Simulation summary

r2SCAN+rVV10 gives a top Zr atom (originally bonded to 6 F) carrying 4 OCH3 (the surface has 4 F fewer) on β-ZrF₄ (1̄11) surface (1.80 nm² cell) (remark: a state may be metastable) a Bader charge of the Zr atom of 2.74 e, a total Bader charge of the ligands of -2.42 e, an outward atomic displacement of Zr of 0.03 angstrom, a shortest zirconium–surface bond length of 2.08 angstrom and a number of remaining Zr–surface bonds of 2.

HSE06 gives a nitrogen–aluminum defect pair (N_O–Al_Hf) in ZrHfO₄ [Pc] (polar orthorhombic phase, Hf and Zr in alternate (001) planes, charge +1, spin 1/2, on the O site with 2 Hf and 1 Zr at a mean 2.11 Å, about C1 symmetry, nucleus: O with 2 Zr at 2.03 to 2.15 Å and 1 Hf at 2.09 Å, 2.61 Å from the atom with the most spin) a local p-channel spin population (PAW-sphere projection) of 0.024 electrons.

HSE06 ΔSCF gives a Si atom (bonded to 4 O at 1.57 to 1.75 Å; 2.6 Å from the defect's centre; 1.1 Å into the amorphous SiO2 from the interface) at an O vacancy (charge +2; 1.9 Å into the amorphous SiO2 from the interface) in a stack of HfO₂ (monoclinic, (001) orientation) on SiO₂ (amorphous) (remark: atoms' shifts narrowly missed their lab check; one small model of the interface; includes a wider rearrangement of the stack; the frozen core made Si's shifts 12% too large in test molecules) a silicon 2p binding energy minus its average over the interior of the amorphous SiO₂ lacking the defect of 0.84 eV.

PBEsol gives Cu diffusion along the coincidence interface of Ru(0001) with Si-terminated 3C-SiC(111) (matched at 4:3 surface cells, rotated by 30°, SiC strained by 1.4% and 1.4%) (remark: the same calculation in r2SCAN missed its lab check; an idealized interface; metastable, as the host can rebuild around the defect) an E_seg relative to the most stable bulk Ru site (negative = bound) of -0.78 eV.